Compound & Space group & Method & Remark & Energy of mixing from MgSiO3 and ZnSiO3 in the C2/m structure [meV/atom] \\
\hline
MgZnSi$_2$O$_6$ & Cm & PBEsol & doubtful: the cell and its end members may not have kept one structure & 3.040 \\